- orthorhombic BeSiS3 (Pmna): r²SCAN maximum directional lattice thermal conductivity at 300 K from the Boltzmann transport equation with r2SCAN 11.51 W/m-K
- diamond cubic Si (Fd-3m): r²SCAN maximum directional lattice thermal conductivity at 300 K from the Boltzmann transport equation with r2SCAN 159.73 W/m-K
- tetragonal CuHg2GaTe4 (I-42m), temperature: 300: r2SCAN+rVV10 (remark: without scattering by electrons) maximum directional lattice thermal conductivity at 300 K from the Boltzmann transport equation with r2SCAN 1.60 W/m-K, isotopically pure average lattice thermal conductivity at 300 K (r2SCAN, BTE) 1.41 W/m-K, aa component of the lattice thermal conductivity tensor at 300 K (BTE with r2SCAN force constants) 1.60 W/m-K, lattice thermal conductivity along the b axis at 300 K (BTE, r2SCAN) 1.60 W/m-K, lattice thermal conductivity κL in the c direction at 300 K from the phonon BTE with the r2SCAN functional 1.01 W/m-K
- monoclinic Ca2Si5N8 (Cc): r²SCAN maximum directional lattice thermal conductivity at 300 K from the Boltzmann transport equation with r2SCAN 7.54 W/m-K
- monoclinic GdSiBO5 (P21/c), temperature: 300: r²SCAN (remark: without scattering by spins) maximum directional lattice thermal conductivity at 300 K from the Boltzmann transport equation with r2SCAN 9.26 W/m-K, isotopically pure average lattice thermal conductivity at 300 K (r2SCAN, BTE) 8.42 W/m-K, aa component of the lattice thermal conductivity tensor at 300 K (BTE with r2SCAN force constants) 7.61 W/m-K, lattice thermal conductivity along the b axis at 300 K (BTE, r2SCAN) 8.25 W/m-K, lattice thermal conductivity κL in the c direction at 300 K from the phonon BTE with the r2SCAN functional 9.18 W/m-K
- cubic MgPo (F-43m), temperature: 300: r²SCAN maximum directional lattice thermal conductivity at 300 K from the Boltzmann transport equation with r2SCAN 10.25 W/m-K, isotopically pure average lattice thermal conductivity at 300 K (r2SCAN, BTE) 10.27 W/m-K, 4-phonon to total scattering rate ratio for heat-carrying modes (phonon BTE, r2SCAN, 300 K) 22.3 %, phonon mean free path at 50% cumulative lattice thermal conductivity at 300 K (BTE, r2SCAN) 419.7 nm, aa component of the lattice thermal conductivity tensor at 300 K (BTE with r2SCAN force constants) 10.25 W/m-K, lattice thermal conductivity along the b axis at 300 K (BTE, r2SCAN) 10.25 W/m-K
- orthorhombic Cu2GaBS4 (Pna21), temperature: 300: r²SCAN maximum directional lattice thermal conductivity at 300 K from the Boltzmann transport equation with r2SCAN 7.71 W/m-K, isotopically pure average lattice thermal conductivity at 300 K (r2SCAN, BTE) 6.80 W/m-K, 4-phonon to total scattering rate ratio for heat-carrying modes (phonon BTE, r2SCAN, 300 K) 8.9 %, phonon mean free path at 50% cumulative lattice thermal conductivity at 300 K (BTE, r2SCAN) 125.1 nm, aa component of the lattice thermal conductivity tensor at 300 K (BTE with r2SCAN force constants) 5.97 W/m-K, lattice thermal conductivity along the b axis at 300 K (BTE, r2SCAN) 6.54 W/m-K
- Al2SnTe (I-42d): r2SCAN+rVV10 maximum directional lattice thermal conductivity at 300 K from the Boltzmann transport equation with r2SCAN 19.28 W/m-K